DFT results

## HfW3Pd4Si4 (space group Pm)
DFT-PBEsol results
mean interatomic distance between tungsten and its 15 nearest neighbouring atoms: 2.933 Å
mean interatomic distance between hafnium and its 15 nearest neighbouring atoms: 2.961 Å